Task: estimate the r²SCAN+U result for Cu₃CrF₁₂ (space group No. 15).
Answer: cell volume per atom 11.6 Å^3/atom

Task: estimate the r2SCAN meta-GGA result for La2MnN3 (space group Immm).
Answer: cell volume per atom 15.2 Å^3/atom

Task: estimate the DFT (PBE) result for HfRu2P2 (space group I4/mmm).
Answer: cell volume per atom 14.7 Å^3/atom

Q: What does r²SCAN+U give for MnFeO₂ (space group No. 12)?
A: The cell volume per atom is 10.6 Å^3/atom.